Simulation summary

When Mn substituting for Ta in C15 TaV2 (Fd-3m) (1 in 8) is calculated with r2SCAN+rVV10, the substitutional energy is 0.68 eV.

We ran r2SCAN+rVV10 on Ni incorporated on the Cu sublattice (site 2 of 4) in zeta-Cu10Sn3 (P6_3/m, #176) (1 out of 20) (remark: doubtful) and found that its substitutional energy is -0.05 eV.